Calculated properties

Q: What does r²SCAN with HSE06's shift give for amorphous Si75Al20Li5 oxide (remark: a learned potential made the glass)?
A: The theoretical Tauc gap is 6.85 eV and the refractive index at 633 nm is 1.519.

Q: What does r2SCAN give for amorphous Ta61Al30Te9 oxide (remark: a learned potential made the glass)?
A: The static dielectric constant is 13.7.

Task: estimate the r²SCAN with HSE06's shift result for glassy Nb-La-Al-O (cation ratio Nb:La:Al = 41:39:20) (remark: a learned potential made the glass).
Answer: theoretical Tauc gap 4.66 eV and refractive index at 633 nm 2.029

Q: What does r2SCAN give for amorphous In64Sn24Ga12 oxide (remark: a learned potential made the glass)?
A: The static dielectric constant is 15.6.

Q: What does r2SCAN give for amorphous Ge40In12Se48 (remark: a learned potential made the glass)?
A: The static dielectric constant is 26.5.

Q: What does r2SCAN give for amorphous Ta81Ti13Pb6 oxide (remark: a learned potential made the glass)?
A: The static dielectric constant is 20.6.

Q: What does r²SCAN with HSE06's shift give for glassy Zn-Ge-In-Si-O (cation ratio Zn:Ge:In:Si = 35:27:26:12) (remark: a learned potential made the glass)?
A: The refractive index at 633 nm is 1.876.

Q: What does r2SCAN give for melt-quenched amorphous cobalt-iron-phosphorus (55 at.% Co, 24 at.% Fe and 21 at.% P) (remark: a learned potential made the glass)?
A: The density is 7.787 g/cm³, the mean coordination is 12.1, the mean bond length is 2.500 Å and the formation energy is -0.133 eV/atom.

Q: What does r²SCAN with HSE06's shift give for amorphous B65Na35 oxide (remark: a learned potential made the glass)?
A: The theoretical Tauc gap is 6.59 eV and the refractive index at 633 nm is 1.504.

Task: estimate the r²SCAN+rVV10 result for amorphous Si82Al10La8 oxide (remark: a learned potential made the glass).
Answer: density 2.656 g/cm³, Young's modulus 68.5 GPa, mean coordination of the cations 4.16, mean bond length 1.740 Å and formation energy -3.05 eV/atom

Task: estimate the HSE06 result for glassy germanium-silicon-selenium (22 at.% Ge, 11 at.% Si and 67 at.% Se) (remark: a learned potential made the glass).
Answer: theoretical gap without tail states 2.39 eV

Task: estimate the r²SCAN+rVV10 result for amorphous Sb27Ge18Sn14Te41 (remark: a learned potential made the glass).
Answer: density 5.838 g/cm³, Young's modulus 27.0 GPa, mean coordination 3.01, mean bond length 2.845 Å and formation energy 0.0133 eV/atom

Q: What does r²SCAN with HSE06's shift give for glassy germanium-antimony-tellurium-sulfur (25 at.% Ge, 20 at.% Sb, 15 at.% Te and 40 at.% S) (remark: a learned potential made the glass; this method failed a lab check: Tauc gap, between like materials)?
A: The theoretical Tauc gap is 1.05 eV.

Q: What does r2SCAN give for melt-quenched amorphous molybdenum-aluminum-silicon (49 at.% Mo, 22 at.% Al and 29 at.% Si) (remark: a learned potential made the glass)?
A: The density is 6.822 g/cm³, the mean coordination is 12.1, the mean bond length is 2.770 Å and the formation energy is -0.114 eV/atom.

Task: estimate the r²SCAN with HSE06's shift result for amorphous In74Si15Sn11 oxide (remark: a learned potential made the glass).
Answer: refractive index at 633 nm 2.022

Task: estimate the r²SCAN with HSE06's shift result for glassy (Si₀.₈₆Zr₀.₁₄)O₂ (remark: a learned potential made the glass).
Answer: theoretical Tauc gap 6.17 eV and refractive index at 633 nm 1.538